First-principles data

B3LYP-D4/C-PCM predicts that the third intermediate in the aqueous oxidation of the Ge-Si bond of Ge(SiH3)2(OH)-SiH3 (a cluster model of SiGe) by H2O2 with F⁻ (3 further explicit waters, etchant at 1 mol/L, its parts already together, multistep oxidation; at this point: with the bond broken and nothing in its place) has a Ge-Si distance (bond to the leaving group) of 4.523 Å.
B3LYP-D4/C-PCM predicts that intermediate II of the aqueous-phase, NH3-assisted hydrolysis of Ge–Si in GeH(OH)2–SiH3 (SiGe cluster) (3 further explicit waters, etchant at 1 mol/L, associative path; at this point: with the bond broken and a new group on the center) has a Ge-Si distance (bond to the leaving group) of 4.280 Å.
B3LYP-D4/C-PCM predicts that TS3 of Ge-Si bond oxidation by aqueous H2O2 in the GeH2(SiH3)-SiH3 model cluster of SiGe (6 further explicit waters, etchant at 1 mol/L, multistep oxidation; at this point: Ge-O forms, O-O breaks and H transfer) has a Ge-Si distance (bond to the leaving group) of 3.071 Å, a magnitude of the imaginary frequency of 52 cm-1, a Ge-O distance (forming bond) of 3.047 Å and an angle between the forming bond and the bond to the leaving group of 33 degrees.
B3LYP-D4/C-PCM gives the second transition state in the aqueous oxidation of the Ge-Si bond of Ge(OH)-Si at a corner of a ten-atom cage cut from silicon and capped with H, as on a (111) face, with Si elsewhere (a cluster model of SiGe) by HO2⁻ (3 further explicit waters, etchant at 1 mol/L, multistep oxidation; at this point: Ge-O forms, Ge-Si breaks and O-O breaks) a Ge-Si distance (bond to the leaving group) of 2.850 Å, a magnitude of the imaginary frequency of 255 cm-1, a Ge-O distance (forming bond) of 2.562 Å and an angle between the forming bond and the bond to the leaving group of 37 degrees.
B3LYP-D4/C-PCM predicts that the TS2 structure for aqueous-phase Ge–Si scission of Ge(OH)3-SiH3 (a molecular model of SiGe) by the NH2O⁻ anion (3 further explicit waters, etchant at 1 mol/L, associative path; at this point: Ge-Si breaks) has a Ge-Si distance (bond to the leaving group) of 3.452 Å and a magnitude of the imaginary frequency of 98 cm-1.
B3LYP-D4/C-PCM predicts that Ge(SiH3)(OH)F–SiH3 in aqueous solution (reactant, before attack at the bond written as a dash) has a Ge-Si distance (bond to the leaving group) of 2.404 Å.
B3LYP-D4/C-PCM gives the first intermediate in the aqueous oxidation of the Ge-Si bond of Ge(OH)-Si at a corner of a ten-atom cage cut from silicon and capped with H, as on a (111) face, with Si elsewhere (a cluster model of SiGe) by H2O2 (3 further explicit waters, etchant at 1 mol/L, multistep oxidation; at this point: with the bond whole) a Ge-Si distance (bond to the leaving group) of 2.404 Å.
B3LYP-D4/C-PCM gives the first intermediate in the aqueous oxidation of the Ge-Si bond of Ge(OH)3-SiH3 (a cluster model of SiGe) by H2O2 with F⁻ (3 further explicit waters, etchant at 1 mol/L, its parts already together, multistep oxidation; at this point: with the bond whole) a Ge-Si distance (bond to the leaving group) of 2.429 Å.
B3LYP-D4/C-PCM predicts that the second transition state in the aqueous oxidation of the Ge-Si bond of Ge(SiH3)2(OH)-SiH3 (a cluster model of SiGe) by H2O2 (3 further explicit waters, etchant at 1 mol/L, multistep oxidation; at this point: H transfer) has a Ge-Si distance (bond to the leaving group) of 2.409 Å and a magnitude of the imaginary frequency of 567 cm-1.
B3LYP-D4/C-PCM gives the first intermediate in the aqueous cleavage of the Ge-Si bond of GeH2(OH)-SiH3 (a cluster model of SiGe) by NH2O⁻ (3 further explicit waters, etchant at 1 mol/L, associative path; at this point: adduct) a Ge-Si distance (bond to the leaving group) of 2.392 Å.
B3LYP-D4/C-PCM predicts that the transition state in the aqueous cleavage of the Ge-Si bond of GeH(SiH3)(OH)-SiH3 (a cluster model of SiGe) by HF with H3O⁺ (3 further explicit waters, etchant at 1 mol/L, its parts already together, direct path with no adduct; at this point: Ge-F forms, Ge-Si breaks and 3 H transfers) has a Ge-Si distance (bond to the leaving group) of 3.285 Å, a magnitude of the imaginary frequency of 258 cm-1, a Ge-F distance (forming bond) of 1.815 Å and an angle between the forming bond and the bond to the leaving group of 165 degrees.
B3LYP-D4/C-PCM gives the second intermediate in the aqueous oxidation of the Ge-Si bond of Ge(OH)2-Si on an edge of a ten-atom cage cut from silicon and capped with H, as on a (100) face, with Si elsewhere (a cluster model of SiGe) by H2O2 (3 further explicit waters, etchant at 1 mol/L, multistep oxidation; at this point: with the bond broken and nothing in its place) a Ge-Si distance (bond to the leaving group) of 3.223 Å.